First-principles data

Compound & Space group & System & Functional & Remark & Result \\
\hline
α-Al$_{2}$O$_{3}$ & - & substitutional gallium impurity at the aluminum site adjacent to an aluminum vacancy, charge 0, spin 3/2, about C1 symmetry, nucleus: O with 4 Al at 1.86 to 2.07 Å, 4.82 Å from the atom with the most spin & r²SCAN on HSE06 geometries & a state with opposed spins is lower; the ground state is unsure; in a test radical the isotropic part was over 25% off the all-electron value & isotropic hyperfine parameter a for ¹⁷O -12.6 MHz; anisotropic ¹⁷O hyperfine coupling constant b (A∥ = a + 2b) -8.37 MHz \\
a-Si:H with 10 at.% H (H$_{12}$Si$_{108}$ model) & - & reaction Si-Si + HCl → Si-Cl + H-Si of one molecule with one Si-Si bond, one typical site, d(Si–Si) = 2.41 Å, attacked Si bound to 4 Si, leaving Si to 4 Si, ∠(attacked–leaving–neighbor) = 90°, 107°, 118° & r²SCAN+rVV10 & this method missed its lab check on reaction energies; a learned potential made the glass; some cells of the glass have a lower form & product-state energy with the free molecule plus empty glass as the zero of energy (negative = more stable) -0.54 eV \\
monoclinic HfO$_{2}$ & P2$_{1}$/c & substitutional tin impurity at the hafnium site adjacent to interstitial nitrogen, charge 0, spin 1/2, about C1 symmetry, nucleus: Sn with 5 O at 2.02 to 2.14 Å and 1 N at 2.09 Å, part of the defect, 2.09 Å from the atom with the most spin & DD-PBE0 on HSE06 geometries & the isotropic part lacks core polarization & a$_{iso}$(¹¹⁹Sn) 223 MHz; A$_{dip}$(¹¹⁹Sn) (A∥ = A$_{iso}$ + 2A_dip) 5.92 MHz \\
NH$_{2}$/H-terminated GaN(10$\bar{1}$0) (one NH$_{2}$ on each surface Ga, one H on each surface N) & - & band of the antisymmetric N-H stretch of weakly hydrogen-bonded NH2 bonded to Ga (4 modes per cell) at the reacting site before the step N-H* + HfCl4 → N-HfCl3* + HCl, 1.0 nm² surface cell & rev-vdW-DF2 & not checked against measurements & per-cell infrared absorption intensity for light polarized normal to the surface 0.2 km/mol \\
parallel bilayer of H-WTe2 on GaS midway between AbbA BcB and AbbA CaC stacking & - & anion positions in capital letters, lowest plane first, strained to remove the lattice mismatch & HSE06-D3(BJ) on r²SCAN+rVV10 geometries & not checked against measurements; sensitive to the layer spacing, which this method didn't relax & energy relative to AbbA BcB stacking 16.32 meV per unit cell \\
TaSi$_{2}$(10$\bar{1}$2) surface reaction Si$_{2}$Cl$_{6}$* → SiCl$_{2}$SiCl$_{3}$* + Cl* (Si-terminated slab, 11.8 at./nm² of preadsorbed Si) & - & supercell area of 1.53 nm² & RPBE//rev-vdW-DF2 & the reactant is unbound in this method, so this means little & forward activation barrier from the adsorbed reactant 1.06 eV \\
the reaction SiH3CH3* → SiH2CH3* + H* on Si-terminated NbSi2(10-12) precovered with 3.9 N(CH3)2 per nm² & - & 1.53 nm² cell & rev-vdW-DF2 & the layer rearranges into a higher form than its reference, and a lower one may exist & Si-H separation at the saddle point for the dissociating bond 2.05 angstrom; magnitude of the TS imaginary frequency with the slab atoms held fixed 493 cm^-1; net QTAIM charge on the adsorbate in the transition state -0.64 e; E$_{ZPE}$(TS) − E$_{ZPE}$(IS) -0.09 eV \\
normal spinel MgAl$_{2}$O$_{4}$ & - & substitutional tantalum impurity at the magnesium site & r²SCAN & - & distance between Ta and its nearest neighbor O in the +2 charge state 1.93 angstrom; off-center displacement of Ta (charge state +2) 0.01 angstrom; distance between Ta and its nearest neighbor O in the +1 charge state 2.02 angstrom; off-center displacement of Ta (charge state +1) 0.01 angstrom; distance between Ta and its nearest neighbor O in the 0 charge state 1.99 angstrom; off-center displacement of Ta (charge state 0) 0.37 angstrom \\